orthorhombic cesium bromodiiodide in Pnma, (0 1 0) face, slab thickness = 13.1 Å; r²SCAN+D4; γ_surf 0.11 J/m^2
tetragonal TaCuAl6 in P4/mmm; r2SCAN; lattice parameter along the a axis 3.883 angstrom; unit-cell edge length c 8.080 angstrom
trigonal Co3AgCu2 in P3m1; optB88-vdW; net magnetic moment μ 0.79 Bohr magnetons per atom
rhombohedral CoCuAl3 in R3m, neutral vacancy on the Al sublattice (next to 9 Al and 3 Cu), 35-site supercell, all Δμ = 0 relative to the elemental phases; r2SCAN (remark: doubtful); defect formation energy 0.98 eV